Simulation summary

amorphous Fe0.57B0.16Ti0.16Si0.11 by r2SCAN (remark: a learned potential made the glass; the density missed its lab check) => elastic modulus 159.451 GPa, mean coordination by solid-angle shells 12.170, mean bond length by solid-angle shells 2.535 Å
amorphous Ni0.82P0.18 by r2SCAN (remark: a learned potential made the glass) => elastic modulus 118.421 GPa
amorphous Fe39Co34B27 by r2SCAN (remark: a learned potential made the glass; the density missed its lab check) => elastic modulus 172.986 GPa
amorphous Zr48Ta33Cu19 by r2SCAN (remark: a learned potential made the glass) => elastic modulus 73.913 GPa
amorphous Fe53B33Co14 by r2SCAN (remark: a learned potential made the glass; the density missed its lab check) => elastic modulus 188.780 GPa, mean coordination by solid-angle shells 11.875, mean bond length by solid-angle shells 2.382 Å
amorphous Co0.86B0.14 by r2SCAN (remark: a learned potential made the glass) => elastic modulus 137.047 GPa
amorphous Fe74B21Ta5 by r2SCAN (remark: a learned potential made the glass; the density missed its lab check) => elastic modulus 165.804 GPa, mean coordination by solid-angle shells 12.110, mean bond length by solid-angle shells 2.482 Å
Ni2Cu [P-3m1] by r2SCAN => Young's modulus E 226 GPa
amorphous Fe74B16W10 by r2SCAN (remark: a learned potential made the glass) => elastic modulus 152.594 GPa
amorphous W0.64Mo0.36 by r2SCAN (remark: a learned potential made the glass) => elastic modulus 171.078 GPa
amorphous Ni0.67Ca0.16P0.12W0.05 by r2SCAN (remark: a learned potential made the glass; the density missed its lab check) => elastic modulus 84.784 GPa, mean coordination by solid-angle shells 11.330, mean bond length by solid-angle shells 2.657 Å
amorphous W0.38Mo0.36B0.26 by r2SCAN (remark: a learned potential made the glass) => elastic modulus 214.299 GPa